DFT results

We ran PBEsol ΔSCF on HSE06 geometries on a Y atom (bonded to 7 O at 2.29 to 2.55 Å; 3.2 Å into the amorphous Y2O3 from the interface) in a stack of amorphous Y2O3 on amorphous SiO2 (remark: atoms' shifts narrowly missed their lab check; one small model of the interface) and found that its core-level Y 3d binding-energy shift (relative to the mean line inside the amorphous Y2O3) is 0.69 eV, its initial-state part of the Y 3d shift (relative to the mean line inside the amorphous Y2O3) is 0.71 eV and its final-state (screening) part of the Y 3d shift (relative to the mean line inside the amorphous Y2O3) is -0.02 eV.
We ran r²SCAN ΔSCF on Si on Y's site in cubic Y2O3 [Ia-3] (charge +1, on the Y site with 6 O at 2.25 to 2.33 Å, atom: Y with 6 O at 2.20 to 2.68 Å, 4.0 Å from the defect) (remark: such values missed their lab check, which had only other elements) and found that its core-level Y 3d binding-energy shift (relative to the same site in the perfect crystal) is 0.63 eV, its core-level Y 3d binding-energy shift (relative to the mean over Y's sites in the perfect crystal) is 0.60 eV, its initial-state part of the Y 3d shift (relative to the same site in the perfect crystal) is 0.66 eV and its final-state (screening) part of the Y 3d shift (relative to the same site in the perfect crystal) is -0.03 eV.
When an yttrium–fluorine defect pair (YTi–FO) in anatase TiO2 [I41/amd] (charge 0, atom: Y with 5 O at 2.12 to 2.23 Å and 1 F at 2.25 Å, part of the defect) is calculated with PBEsol ΔSCF on r²SCAN geometries (remark: such values missed their lab check, which had only other elements), the core-level Y 3d binding-energy shift (relative to Y on Ti's site at charge -1) is 0.46 eV.
We ran HSE06 ΔSCF on r²SCAN geometries on a vacancy–yttrium defect pair (VO–YZr) in ordered Hf0.5Zr0.5O2 [Pc] (polar orthorhombic phase, Hf and Zr in alternate (001) planes, charge +1, on the O site with 2 Zr at 2.04 to 2.16 Å and 1 Hf at 2.13 Å, atom: Y with 7 O at 2.18 to 2.87 Å, part of the defect) (remark: such values missed their lab check, which had only other elements) and found that its core-level Y 3d binding-energy shift (relative to Y on Hf's site at charge -1) is 0.92 eV.